Cd5Zn2S6Se (R3m, rhombohedral); Stillinger-Weber (force field); volume 23.7 A^3/atom
La2Te2HF (P-6m2, hexagonal); BLYP; C13 30.82 GPa; C33 96.83 GPa; C44 35.18 GPa; Poisson's ratio from the Hill-averaged bulk and shear moduli 0.254; polycrystalline longitudinal sound velocity 4.105 km s⁻¹; S-wave velocity of the polycrystalline material 2.358 km s⁻¹
C6H2F4O2 (P21/c, monoclinic), biaxially strained by +3% in the (010) plane, cell otherwise fixed; rVV10; strain energy E_s 2.966 meV per atom; mean in-plane normal stress in the tension-positive convention 1.363 GPa
LaBaO2Br (I4mm, tetragonal); TASK; electron effective mass 2.47 m0
Mn2CuGa intermetallic (F-43m, cubic); PET-OMat-S (machine-learned potential); wavenumber of the lowest-lying optical phonon at the Brillouin zone centre (negative if imaginary) 158.3 1/cm
AgCu7 intermetallic (Fm-3m, cubic); DFT-PBEsol; computed band gap 0.00 eV
NiAg6 intermetallic (R-3m, rhombohedral), keeping the PdAg6 lattice; OFR2; density of states N(E) averaged over approximately E_F ± 0.2 eV 0.388 states/eV per atom
YLuCd2P2O2 (P2/m, monoclinic), keeping the YLuZn2P2O2 lattice; DFT-PBEsol; photon energy at which the absorption coefficient reaches 10 μm⁻¹ 2.617 eV; 589 nm reflectivity 32.55 %; index of refraction at 589 nm 3.654; optical constant k at λ = 589 nm 0.100; index of refraction at 193 nm 1.452; optical constant k at λ = 193 nm 2.248
MgMnTeO6 (P312, trigonal); DFT (LDA) (remark: not the ground state); electron effective mass 0.89 m0
ruthenium arsenide Ru3As (Pm-3n, cubic); MS-PBEl; heat of formation 0.56 eV/atom
UCoGa5 intermetallic (P4/mmm, tetragonal); HISS; computed band gap 0.00 eV [observed: band gap = 0 eV (a metal, no gap)]
LaYFe2CSi2 (Cm, monoclinic), uniaxial [010] strain of +2.4%; DFT (r2SCAN); longest C–neighbour distance in the first coordination sphere 1.782 Å; average transverse strain -0.871 %